cubic Ba2AlNbO6 in No. 225 was studied in LDA, where its bulk modulus equals 187 GPa. tetragonal NaLi3Se2 in No. 115 was studied in PBEsol, where its bulk modulus equals 33 GPa. Within MACE-MPA-0 (machine-learned potential), orthorhombic Na2H4O2BrI in No. 25 is found to have a bulk modulus of 19 GPa. tetragonal Ti4Nb3MoN4 in No. 107 was studied in SevenNet-l3i5 (machine-learned potential) (remark: doubtful: it relaxed to a cell whose proportions differ from the given one's by over 8%), where its bulk modulus equals 190 GPa. rhombohedral Zn2HfSnO6 in No. 146 was studied in PBEsol, where its bulk modulus equals 166 GPa. Within PET-OMAD-S (machine-learned potential), orthorhombic YGa in No. 63 is found to have a bulk modulus of 64 GPa. Within PBEsol, rhombohedral Sn5Ge2Si3 in No. 160 is found to have a bulk modulus of 53 GPa. tetragonal Sc2AuIn in No. 123 was studied in HSE06, where its bulk modulus equals 89 GPa. rhombohedral ScInN2 in No. 160 was studied in MACE-MPA-0 (machine-learned potential), where its bulk modulus equals 116 GPa. hexagonal BaSnTeO6 in No. 188 was studied in vdW-DF2, where its bulk modulus equals 78 GPa. Within PBEsol, tetragonal LiAgAl2S4 in No. 121 is found to have a bulk modulus of 61 GPa. trigonal WMo2S5Te in No. 156 was studied in rVV10, where its bulk modulus equals 56 GPa. Cd2Zn2S3Se in Pm was studied in PET-OMat-S (machine-learned potential), where its bulk modulus equals 57 GPa. Within PBEsol, tetragonal Sr2Se3 in No. 109 is found to have a bulk modulus of 39 GPa. Within PET-MAD-S 1.6 (machine-learned potential), monoclinic Ga4Al3N5AsP in No. 8 is found to have a bulk modulus of 139 GPa. Within PBEsol, rhombohedral GaAl3SbAs3 in No. 160 is found to have a bulk modulus of 66 GPa. Within LDA, monoclinic Bi2Sb2SeSTe4 in No. 10 is found to have a bulk modulus of 40 GPa. Within SevenNet-0 (machine-learned potential), monoclinic Mn3PdPt2Ni6 in No. 12 is found to have a bulk modulus of 132 GPa. orthorhombic BaSrSnS4 in No. 40 was studied in PBEsol, where its bulk modulus equals 32 GPa. rhombohedral Cd7S2Se3Te2 in No. 160 was studied in PBEsol, where its bulk modulus equals 50 GPa. RuPdP in P4/nmm was studied in MACE-MPA-0 (machine-learned potential), where its bulk modulus equals 142 GPa. Within PET-OMat-S (machine-learned potential), TaNiSi4 in R-3m is found to have a bulk modulus of 138 GPa. Within r2SCAN, cubic K2SnNbO6 in No. 225 is found to have a bulk modulus of 165 GPa. Within PET-OMAD-S (machine-learned potential), monoclinic HgIn2Te3Se in No. 8 is found to have a bulk modulus of 27 GPa. triclinic HfVTa4Nb4 in No. 2 was studied in r2SCAN, where its bulk modulus equals 176 GPa. tetragonal Cd2GeSiP4 in No. 82 was studied in PET-MAD-S 1.6 (machine-learned potential), where its bulk modulus equals 73 GPa. Within r2SCAN, tetragonal BaMgPF in No. 129 is found to have a bulk modulus of 52 GPa. Rb4TlBr5 in I4 was studied in HSE06, where its bulk modulus equals 13 GPa. Within rigid-ion Morse (force field), cubic SrZn3O4 in No. 221 is found to have a bulk modulus of 116 GPa. Within PBEsol, trigonal BaCaAu2Ag2 in No. 164 is found to have a bulk modulus of 55 GPa. rock-salt TiN in Fm-3m was studied in r2SCAN, where its bulk modulus equals 295 GPa. Experiment gives TiN (Fm-3m) a bulk modulus of 270 GPa (polycrystal, 298 K). Within PET-OMat-S (machine-learned potential), orthorhombic Zr2AuZn in No. 25 is found to have a bulk modulus of 110 GPa.